First-principles data

r²SCAN+rVV10 run on CaZrSe3 (space group Pnma) finished: mean atomic volume = 24.6 Å³/atom
DFT-r2SCAN run on LiBiMgO4 (space group Imma) finished: mean atomic volume = 12.2 Å³/atom
r²SCAN+rVV10 run on RbK2InBr4 (space group P2/m) finished: mean atomic volume = 36.3 Å³/atom
DFT-r2SCAN run on V6CrMn2 (space group C2/m) finished: mean atomic volume = 12.8 Å³/atom
DFT-r2SCAN run on NiPdPtZn (space group I-4m2) finished: mean atomic volume = 13.5 Å³/atom
DFT-r2SCAN run on CaNiPt3B (space group Cmmm) finished: mean atomic volume = 15.4 Å³/atom
DFT-r2SCAN run on Hf3VIn2C2 (space group P3m1) finished: mean atomic volume = 16.6 Å³/atom
r²SCAN+rVV10 run on RaPbSe2 (space group Pmm2) finished: mean atomic volume = 35.2 Å³/atom